alpha-Bi2Se3, N on the Se site, 6c site, 3-fold coordinated by bismuth, average site–Bi distance 2.85 Å by HSE06 hybrid DFT -> distance from the N atom to its nearest neighbour, Se (charge +5) 1.70 Å, displacement of the N atom from the lattice site (charge +5) 0.80 Å, distance from the N atom to its nearest neighbour, Bi (charge -1) 2.22 Å, displacement of the N atom from the lattice site (charge -1) 0.74 Å